{"compound": "hydroxylated (101) face of α-cristobalite (SiO2) bearing 4.9 Q³ silanols per nm²", "system": "etch step (*NH)Si(CH3)3 + H2O(g) → *NH2 + Si(CH3)3(OH)(g) (H2O breaking the last Si-N back bond), 1.63 nm² cell", "method": "rev-vdW-DF2//r²SCAN+rVV10", "remark": "not checked against measurements; a better way to the gas may need less", "desorption energy of the gas-phase product [eV]": 0.62}
{"compound": "a-InGaZnO (In:Ga:Zn = 10:1:1)", "system": "In atom (bonded to 5 O; 2.85 Å from the defect) at interstitial H (charge -1; as H on metal; nearest metals Zn at 1.8 Å, In at 1.9 Å, In at 2.9 Å, In at 3.3 Å and In at 3.4 Å)", "method": "r²SCAN", "remark": "not checked against measurements; a learned potential made the glass; the structure isn't a minimum in HSE06; usually not the lowest form at this charge; without the cell's charged background, about 0.2 eV higher per unit of positive charge; with the core hole its sign may differ", "initial-state In 1s binding energy relative to the average for indium in the defect-free film [eV]": 0.03, "ΔEB(In 1s, initial state) with respect to the same site in the defect-free cell [eV]": 0.06}
{"compound": "Ta3N5 glass", "system": "reaction Ta-N + H2 → Ta-H + H-N of one molecule with one Ta-N bond, lowest found in a search over such bonds", "method": "rev-vdW-DF2 on r²SCAN+rVV10 geometries", "remark": "barely checked against measurements; a learned potential made the glass; probably about 0.2 eV too low, to judge by coupled cluster on molecules; the search is unsure in glasses with a metal; the attacked bond doesn't fully break", "barrier height ΔE‡ relative to the infinitely separated molecule and glass [eV]": 0.78}
{"compound": "α-Al2O3", "system": "(Y_Al–Ge_Al) defect complex, charge 0, spin 1/2, about C3 symmetry, nucleus: O with 4 Al at 1.86 to 2.00 Å, 4.73 Å from the atom with the most spin, mean of 3 alike", "method": "DD-PBE0 on HSE06 geometries", "remark": "this charge is never the stable one", "isotropic part of the ¹⁷O hyperfine tensor [MHz]": -3.84, "uniaxial hyperfine constant b of the oxygen-17 nucleus (A∥ = a + 2b) [MHz]": -0.57, "eQV_zz/h at the ¹⁷O nucleus [MHz]": 2.54, "spin-up minus spin-down electron count in the atom's Voronoi cell [electrons]": 0.004}
{"compound": "(SH + H)/Ge(100)-(2×1) (one pair per dimer, all SH on one side of the row)", "system": "C atom (in C2H6In; bonded to 3 H and In; one of 2 alike) of the adsorbed product of the step S-H* + InMe3 → S-InMe2* + CH4, coverage 0.78 per nm²", "method": "r²SCAN ΔSCF on r²SCAN+rVV10 geometries", "remark": "its lab check passed, but had no case like this; the product may have lower forms", "C 1s BE (vs. E_vac of the adsorbate-free surface, one-point calibration to experiment) [eV]": 288.55}
{"compound": "ordered Hf0.5Zr0.5O2", "space_group": "Pc, #7", "system": "(V_O–V_O) defect complex, on the O site with 2 Hf + 2 Zr neighbours at a mean 2.19 Å and the O site with 2 Hf + 2 Zr neighbours at a mean 2.19 Å, net spin 1 μB at charge -1 and 0 μB at charge -2, in a metastable form at charge -2", "method": "r²SCAN", "remark": "one charge is never the lowest (negative U); this method missed its lab check", "transition level ε(-/2-) measured from the VBM [eV]": 4.33, "transition level ε(-/2-) measured down from the CBM [eV]": 0.14}
{"compound": "luzonite Ga0.75Al0.25As", "system": "Mg_Ga, an ordered alloy", "method": "DD-RSH-CAM", "remark": "this method missed its lab check", "max. stable charge state q [e]": 0.00, "lowest stable charge state [e]": -1}
{"compound": "c-Si", "system": "(Cl_i–As_Si) defect complex, net spin 1 μB at charge +1 and 0 μB at charge 0, in a metastable form at charge 0", "method": "DD-r²SCAN", "remark": "one charge is never the lowest (negative U)", "total mass-weighted distortion ΔQ (+1/0) [amu^½ Å]": 7.41, "largest atomic displacement between the +1 and 0 charge states [Å]": 1.06}
{"compound": "single Fe adatom at an A step (with a square microfacet) of Ni(111)", "method": "transition-state theory on RPBE", "remark": "the same calculation in r2SCAN+rVV10 missed its lab check on barriers", "terrace hopping rate per path at 25 °C [s⁻¹]": 8.9e+10}
{"compound": "Ga2O3 in the amorphous phase", "system": "O atom (bonded to 3 Ga; 2.64 Å from the defect) at an O vacancy (charge 0; the missing O was bonded to 3 Ga; nearest metals Ga at 1.6 Å, Ga at 1.6 Å, Ga at 2.7 Å, Ga at 3.1 Å and Ga at 3.6 Å)", "method": "HSE06 on r²SCAN geometries", "remark": "such values missed their lab check; a learned potential made the glass", "¹⁷O NMR quadrupolar coupling parameter C_Q [MHz]": 5.97}
{"compound": "a shorted capacitor of polar (Pca21) ZrO2 (001) between Ti-ended TiN(111) electrodes", "system": "8 cation planes thick, rock-salt TiN strained to fit the film, abrupt single-domain model, polarization counted from cubic fluorite, with 1 O added for each outermost cation at its top interface, polarized away from the top interface", "method": "PBEsol with a finer k-mesh on r²SCAN+rVV10 geometries", "remark": "the same calculation in HSE06 missed its lab check", "Schottky barrier for electrons ΦBn (P away from the contact) [eV]": 1.12, "n-type Schottky barrier with polarisation pointing towards the interface [eV]": 0.50, "hole Schottky barrier height with polarization pointing away from the interface [eV]": 2.75, "hole barrier Φh at the interface with positive bound polarization charge [eV]": 3.36}
{"compound": "an O vacancy with added 2 F near the interface of monoclinic HfO2(001) on amorphous SiO2", "system": "0.6 Å into the amorphous SiO2 from interface 1", "method": "HISS", "remark": "one site in one model; a metastable level in HSE06; the same calculation in HSE06 missed its lab check", "E(+1/0) − Ev, m-HfO2 [eV]": 1.26, "E(0/-1) − Ev, m-HfO2 [eV]": 6.40, "E(-1/-2) − Ev, m-HfO2 [eV]": 5.70}
{"compound": "BeTe", "space_group": "F-43m, #216", "system": "in tension along [111], other stresses relaxed", "method": "r²SCAN", "ε_trans (⊥ load, ⊥ [1-10]) at ε_axial = +15% [%]": -1.3}
{"compound": "an intermediate of the gas-phase ligand exchange Ir(Me-amd)(CO)2 + AlCl3 → IrCl(CO)2 + Al(Me-amd)Cl2", "system": "singlet, with both the old and the new bonds; Me-amd: N,N'-dimethylacetamidinate", "method": "PW6B95-D3(BJ)//ωB97X-D3(BJ)", "remark": "not checked against measurements", "H_rel (298 K, separated reactants as zero) [kJ mol⁻¹]": -163.9}
{"compound": "reaction ZrCp2Cl* + Al(CH3)3Cl* → Zr(CH3)Cp2Cl* + Al(CH3)2Cl* on Al-terminated D023-ZrAl3(110)", "method": "RPBE//rev-vdW-DF2", "remark": "this method puts whole depositions too far uphill", "surface reaction energy ΔE, each adsorbate in its own cell [eV]": -0.03}
{"compound": "regular O atom (as a self-trapping site) near the interface of SiO2 on the polar faces of 4H-SiC (model 3)", "system": "1.0 Å into the amorphous SiO2 from interface 1, the Si face, (0001), of 4H-SiC against SiO2, at a site bonded to 2 Si", "method": "HSE", "remark": "one site in one model; shallow levels aren't counted", "stable charge state q for all Fermi levels in the 4H-SiC gap [e]": 0.00}